Mn substituting for Al in Pt3Al (space group I4/mcm) (1 in 8) was studied in DFT-HSE06, where its total magnetization of the cell equals 6.203 Bohr magnetons and its highest spin moment of any atom equals 4.418 Bohr magnetons.
Within r²SCAN+rVV10, Pb substituting for In (site 1 of 3) in In7Te10 (space group R32) (1 in 14) is found to have a total magnetization of the cell of 1 Bohr magnetons and a highest spin moment of any atom of 0.106 Bohr magnetons.
Within DFT-r2SCAN, P$_\text{S}$ (site 6 of 7) in GeSb$_4$S$_7$ (space group P2$_1$/m) (1 in 28) (remark: doubtful) is found to have a total magnetization of the cell of 0.971 Bohr magnetons.
Hg$_\text{Ga}$ in D03 Fe$_3$Ga (25% Hg) was studied in DFT-PBEsol, where its total magnetization of the cell equals 24.8 Bohr magnetons and its highest spin moment of any atom equals 2.495 Bohr magnetons.